Simulation summary

[DFT (PBEsol)] CaGaI3 (C2/m), neutral V_{Ga}, 30-atom cell, from the pure elements: formation energy = 0.76 eV